{"formula": "Hf5CN4", "sg": "R-3m", "xc": "DFT-r2SCAN", "ΔEf [eV/atom]": -1.9}
{"formula": "Sr-Au-Al compound Sr2AuAl", "sg": "Amm2", "xc": "r2SCAN+SOC", "ΔEf [eV/atom]": -0.5}
{"formula": "Ta2WSiC4", "sg": "P3m1", "xc": "rSCAN", "remark": "doubtful: it includes the strain energy of another functional's geometry", "ΔEf [eV/atom]": 0.1}
{"formula": "cobalt aluminum germanide Co2Al2Ge", "sg": "P-3m1", "xc": "DFT-PBEsol", "ΔEf [eV/atom]": -0.5}
{"formula": "titanium scandium bromide TiScBr6", "sg": "R-3", "xc": "r2SCAN+D3(BJ)", "ΔEf [eV/atom]": -1.8}
{"formula": "yttrium scandium indium nitride Y3Sc2InN6", "sg": "Pmm2", "xc": "SCAN", "remark": "doubtful: it includes the strain energy of another functional's geometry", "ΔEf [eV/atom]": -1.7}
{"formula": "yttrium chromium silicide YCr2Si2", "sg": "I4/mmm", "xc": "DFT-PBEsol", "ΔEf [eV/atom]": -0.5}
{"formula": "Hg-Fe-Rh-Al compound HgFeRh4Al2", "sg": "P4/mmm", "xc": "DFT-HSE06", "ΔEf [eV/atom]": -0.8}